* Cd3ZnSSe2Te [Cm, monoclinic]: PBEsol cell volume per atom 27.0 Å^3/atom
* Al2BAs2Sb [Imm2, orthorhombic]: revTPSS cell volume per atom 21.4 Å^3/atom
* Zn3Cd2O5 [Cm, monoclinic]: PET-MAD-S 1.6 (machine-learned potential) cell volume per atom 13.3 Å^3/atom
* Li6PN [P-6m2, hexagonal], m/n superlattice, m = 1, n = 1: r2SCAN cell volume per atom 11.6 Å^3/atom
* Zn6Pd3ZrHf2 [Imm2, orthorhombic]: r2SCAN cell volume per atom 15.9 Å^3/atom
* CMo2 [P-3m1, trigonal], biaxial ε∥ = -0.75%, (10-10) plane: PET-OMAD-S (machine-learned potential) cell volume per atom 12.2 Å^3/atom
* ZnMg3Te4 [P-43m, cubic]: WC cell volume per atom 32.1 Å^3/atom
* AgLiNaSb [F-43m, cubic]: LDA cell volume per atom 18.7 Å^3/atom
* ZnHg2PbTe2S2 [Pmm2, orthorhombic]: PBE0 cell volume per atom 31.2 Å^3/atom
* PdKCsSi2 [P-6m2, hexagonal]: MACE-MPA-0 (machine-learned potential) cell volume per atom 40.5 Å^3/atom
* AlGa2N2As [P3m1, trigonal], 2 GPa: HSE06 cell volume per atom 14.1 Å^3/atom
* SnGe5Pb2 [R3m, rhombohedral]: HSE12 cell volume per atom 29.2 Å^3/atom